Simulation summary

Task: estimate the r²SCAN+rVV10 result for SrZn(CN2)2 [Pnma, No. 62].
Answer: volume 14.3 Å³ per atom